compound & system & theory & remark & O 1s XPS binding energy shift (initial-state approximation) referenced to the mean of all O sites in the defect-free film [eV] & initial-state O 1s core-level binding energy shift relative to the same atom in the defect-free structure [eV] \\
\hline
amorphous InGaZnO4 (cooled at 3 K/ps) & O atom (bonded to 1 Ga and 3 Zn; 2.51 Å from the defect) at interstitial H (charge -1; as H on metal; nearest metals Zn at 1.6 Å, Zn at 1.9 Å, In at 2.5 Å, Zn at 2.7 Å and In at 2.8 Å) & r2SCAN & not checked against measurements; a learned potential made the glass; usually not the lowest form at this charge; includes a lasting rearrangement of the glass; without the cell's charged background, about 0.2 eV higher per unit of positive charge; with the core hole its sign may differ & -0.02 & -0.14 \\